Calculated properties

Compound	Symmetry	System	Theory	Remark	Result
LaSi2TaO8	I-4m2	neutral La vacancy, 48-atom cell	LAK	-	net spin magnetisation per cell 3 Bohr magnetons; maximum local spin moment 0.268 Bohr magnetons
CsRbLiInCl6	F-43m	Ti substituting for In, 1 in 4	GGA-PBE	doubtful	net spin magnetisation per cell 1 Bohr magnetons
ordered HfS₁.₅Se₀.₅	P3m1	phosphorus replacing sulfur (site 3 of 3), 1 of 12 replaced	PBE+D3(BJ)	doubtful	net spin magnetisation per cell 0.202 Bohr magnetons; maximum local spin moment 0.034 Bohr magnetons
GaAlS₃ (gallium aluminum sulfide)	P1̄	neutral gallium vacancy, 30 atoms/cell	GGA-PBEsol	-	net spin magnetisation per cell 0.990 Bohr magnetons; maximum local spin moment 0.250 Bohr magnetons
Ga₂BAs₃	P3m1	neutral interstitial boron, 24 atoms/cell	rev-vdW-DF2	doubtful	net spin magnetisation per cell 0.001 Bohr magnetons; maximum local spin moment 0.000 Bohr magnetons
rock-salt lithium bromide	-	neutral bromine vacancy, 54 atoms/cell	PBE+D3	-	net spin magnetisation per cell 1 Bohr magnetons; maximum local spin moment 0.007 Bohr magnetons
MgZn₂O₃ (magnesium zinc oxide)	P3m1	copper replacing magnesium (site 2 of 2), 1 of 6 replaced	GGA-PBE	-	net spin magnetisation per cell 1 Bohr magnetons; maximum local spin moment 0.592 Bohr magnetons
β-Si3N4	P63/m	Sb substituting for Si, 1 in 12	GGA-PBE	doubtful	net spin magnetisation per cell 0.499 Bohr magnetons; maximum local spin moment 0.106 Bohr magnetons
Sn₃ZnO₄ (tin zinc oxide)	Pmm2	chlorine replacing oxygen (next to 2 Zn), 1 of 16 replaced	DFT-LDA	doubtful	net spin magnetisation per cell 0.000 Bohr magnetons; maximum local spin moment 0.000 Bohr magnetons
SnGe₂SiO₈	Cmm2	bismuth replacing germanium (site 1 of 2), 1 of 4 replaced	GGA-PBE	doubtful	net spin magnetisation per cell 0.130 Bohr magnetons; maximum local spin moment 0.029 Bohr magnetons
K2PtS2	C2/m	Fe substituting for Pt, 1 in 7	DFT-LDA	-	net spin magnetisation per cell 2.001 Bohr magnetons; maximum local spin moment 1.753 Bohr magnetons
MgTaNbO₆ (magnesium tantalum niobium oxide)	P4̄2₁m	neutral tantalum-on-magnesium antisite, 36 atoms/cell	r²SCAN	doubtful: the cell isn't fully relaxed	net spin magnetisation per cell 3 Bohr magnetons; maximum local spin moment 0.538 Bohr magnetons
Cd6SSe4Te	P3m1	neutral Cd vacancy (site 6 of 6), 36-atom cell	GGA-PBEsol	doubtful: the moment doesn't fit the electron count, so bands are partly filled on this k-mesh	net spin magnetisation per cell 1.112 Bohr magnetons; maximum local spin moment 0.134 Bohr magnetons
AlTaO4	P2/c	Mo substituting for Ta, 1 in 4	DFT-LDA	-	net spin magnetisation per cell 1 Bohr magnetons; maximum local spin moment 0.698 Bohr magnetons
SrSnS₃ (strontium tin sulfide)	Pnma	bismuth replacing tin, 1 of 8 replaced	r²SCAN	doubtful: the moment doesn't fit the electron count, so bands are partly filled on this k-mesh	net spin magnetisation per cell 0.778 Bohr magnetons; maximum local spin moment 0.105 Bohr magnetons
Cs2MnTe2	C2/c	Ba substituting for Cs, 1 in 12	r²SCAN	doubtful	net spin magnetisation per cell 0.000 Bohr magnetons; maximum local spin moment 4.345 Bohr magnetons